When As incorporated on the Si sublattice in ordered Mg0.5Cd0.5SiP2 in I-4 is calculated with r2SCAN, against HSE06's band edges, the E_C − E_D is 0.49 eV, the acceptor charge transition level referenced to the VBM is 2.05 eV, the deepest defect energy level (above the VBM or below the CBM, whichever is closer) is 0.49 eV, the defect emission peak energy is 1.40 eV and the classical energy barrier to non-radiative capture at the defect is 2.24 eV.
We ran r2SCAN, against HSE06's band edges on interstitial F in Zn4Se3S in R3m and found that its E_C − E_D is 2.33 eV, its acceptor charge transition level referenced to the VBM is 0.14 eV and its deepest defect energy level (above the VBM or below the CBM, whichever is closer) is 0.14 eV.
When the Na interstitial in Sb2AsS2 in C2/m is calculated with r2SCAN+rVV10, against HSE06's band edges, the E_C − E_D is 0.07 eV, the acceptor charge transition level referenced to the VBM is 0.57 eV and the deepest defect energy level (above the VBM or below the CBM, whichever is closer) is 0.07 eV.
When K incorporated on the Ba sublattice in ordered Ba0.75Sr0.25TiO3 in I4mm is calculated with r2SCAN, against HSE06's band edges, the E_C − E_D is 3.03 eV, the acceptor charge transition level referenced to the VBM is 0.29 eV and the deepest defect energy level (above the VBM or below the CBM, whichever is closer) is 0.29 eV.
We ran r2SCAN, against HSE06's band edges on the C interstitial in ordered Ge0.25Si0.75O2 in P3221 and found that its E_C − E_D is 4.54 eV, its acceptor charge transition level referenced to the VBM is 4.99 eV and its deepest defect energy level (above the VBM or below the CBM, whichever is closer) is 2.43 eV.
We ran r2SCAN, against HSE06's band edges on Mn incorporated on the P sublattice in LaP7 in P21/c and found that its E_C − E_D is 1.10 eV, its acceptor charge transition level referenced to the VBM is 1.04 eV, its deepest defect energy level (above the VBM or below the CBM, whichever is closer) is 0.40 eV, its defect emission peak energy is 0.85 eV and its classical energy barrier to non-radiative capture at the defect is 0.97 eV.
When Co on Si's site in NiSi64 in R-3m is calculated with r2SCAN, against HSE06's band edges, the E_C − E_D is 0.76 eV, the acceptor charge transition level referenced to the VBM is 0.66 eV, the deepest defect energy level (above the VBM or below the CBM, whichever is closer) is 0.24 eV, the defect emission peak energy is 0.55 eV and the classical energy barrier to non-radiative capture at the defect is 0.71 eV.
When the Zn interstitial in silver indium sulfide in Pna21 is calculated with a hydrogen-like model (on r2SCAN's band mass) (remark: a hydrogen-like estimate), the E_C − E_D is 0.02 eV and the deepest defect energy level (above the VBM or below the CBM, whichever is closer) is 0.10 eV.
We ran r2SCAN, against HSE06's band edges on interstitial C in Cu2CdGeSeS3 in Cm and found that its E_C − E_D is 0.79 eV and its deepest defect energy level (above the VBM or below the CBM, whichever is closer) is 0.62 eV.
We ran r2SCAN, against HSE06's band edges on the Br interstitial in InAsS4 in I-4 (remark: relaxed again to a volume 9% larger than its try's) and found that its E_C − E_D is 1.43 eV, its acceptor charge transition level referenced to the VBM is 1.61 eV and its deepest defect energy level (above the VBM or below the CBM, whichever is closer) is 1.43 eV.
When W on Mg's site in Mg3CdS4 in P-43m is calculated with r2SCAN, against HSE06's band edges, the E_C − E_D is 0.48 eV, the acceptor charge transition level referenced to the VBM is 3.29 eV and the deepest defect energy level (above the VBM or below the CBM, whichever is closer) is 1.71 eV.
When interstitial Li in Ga4SnO8 in C2/m is calculated with a hydrogen-like model (on r2SCAN's band mass) (remark: a hydrogen-like estimate), the E_C − E_D is 0.04 eV and the deepest defect energy level (above the VBM or below the CBM, whichever is closer) is 0.04 eV.
We ran r2SCAN, against HSE06's band edges on Ti incorporated on the Nb sublattice in NbSnO4 in Cm and found that its E_C − E_D is 0.73 eV, its acceptor charge transition level referenced to the VBM is 1.17 eV and its deepest defect energy level (above the VBM or below the CBM, whichever is closer) is 0.73 eV.
We ran r2SCAN+rVV10, against HSE06's band edges on the Ni interstitial in ordered Mg0.5Cd0.5GeAs2 in I-4 and found that its E_C − E_D is 0.87 eV and its deepest defect energy level (above the VBM or below the CBM, whichever is closer) is 0.24 eV.
When Pt incorporated on the Ag sublattice in CuAg2AsO4 in P1 is calculated with r2SCAN, against HSE06's band edges, the E_C − E_D is 0.40 eV, the deepest defect energy level (above the VBM or below the CBM, whichever is closer) is 0.40 eV, the defect emission peak energy is 0.38 eV and the classical energy barrier to non-radiative capture at the defect is 0.11 eV.
When Pt incorporated on the B sublattice in boron nitride in F-43m is calculated with r2SCAN, against HSE06's band edges, the E_C − E_D is 3.44 eV, the acceptor charge transition level referenced to the VBM is 3.53 eV and the deepest defect energy level (above the VBM or below the CBM, whichever is closer) is 2.35 eV.
When Au incorporated on the Zn sublattice in wurtzite zinc oxide is calculated with r2SCAN, against HSE06's band edges, the E_C − E_D is 1.70 eV, the acceptor charge transition level referenced to the VBM is 1.64 eV and the deepest defect energy level (above the VBM or below the CBM, whichever is closer) is 0.88 eV.
When Cu incorporated on the Zn sublattice in ZnH2C4O4 in C2/c is calculated with r2SCAN, against HSE06's band edges, the E_C − E_D is 4.12 eV, the acceptor charge transition level referenced to the VBM is 3.61 eV, the deepest defect energy level (above the VBM or below the CBM, whichever is closer) is 1.07 eV, the defect emission peak energy is 3.03 eV and the classical energy barrier to non-radiative capture at the defect is 3.96 eV.
We ran r2SCAN, against HSE06's band edges on the Mg interstitial in lead(IV) sulfide in I4/mcm and found that its E_C − E_D is 0.48 eV and its deepest defect energy level (above the VBM or below the CBM, whichever is closer) is 0.05 eV.
We ran r2SCAN, against HSE06's band edges on Ge incorporated on the S sublattice in beta-copper(I) thiocyanate in P63mc and found that its E_C − E_D is 2.54 eV, its acceptor charge transition level referenced to the VBM is 1.78 eV and its deepest defect energy level (above the VBM or below the CBM, whichever is closer) is 1.42 eV.
When Mn incorporated on the As sublattice in AsIO5 in Cc is calculated with r2SCAN, against HSE06's band edges, the E_C − E_D is 2.65 eV, the acceptor charge transition level referenced to the VBM is 1.93 eV and the deepest defect energy level (above the VBM or below the CBM, whichever is closer) is 1.93 eV.
When the N interstitial in ordered AgIn0.5Ga0.5TeSe in C2 is calculated with r2SCAN+rVV10, against HSE06's band edges, the E_C − E_D is 0.85 eV and the deepest defect energy level (above the VBM or below the CBM, whichever is closer) is 0.30 eV.
When interstitial S in ZrSn2O6 in P-31m is calculated with r2SCAN, against HSE06's band edges, the E_C − E_D is 1.66 eV, the acceptor charge transition level referenced to the VBM is 3.68 eV and the deepest defect energy level (above the VBM or below the CBM, whichever is closer) is 1.79 eV.
We ran r2SCAN, against HSE06's band edges on the Fe interstitial in HfY2O5 in Cmcm and found that its E_C − E_D is 0.87 eV, its acceptor charge transition level referenced to the VBM is 5.02 eV and its deepest defect energy level (above the VBM or below the CBM, whichever is closer) is 2.47 eV.